| Formula | Space group | Method | Remark | Formation enthalpy [eV per atom] | experiment |
|---|---|---|---|---|---|
| Cs3RbPd2Se4 | Cm | DFT-r2SCAN | - | -1.1 | - |
| CaAgF4 | I41/a | DFT-PBEsol | - | -2.4 | - |
| CaPd2InGa | P4/nmm | PET-OMat-S (machine-learned potential) | - | -0.7 | - |
| Nb3IrPt2 | P4/mmm | PET-OMAD-S (machine-learned potential) | - | -0.6 | - |
| Zr3SiO | Cmcm | DFT-HSE06 | - | -1.6 | - |
| BaMgGa3 | I-4m2 | PET-OMAD-S (machine-learned potential) | - | -0.4 | - |
| beta-tungsten monoboride | - | DFT-r2SCAN | - | -0.4 | WB (I41/amd): formation enthalpy -17 kcal/mol (298 K) |
| LaC8 | P6/mmm | TM | doubtful: it includes the strain energy of another functional's geometry | -0.1 | - |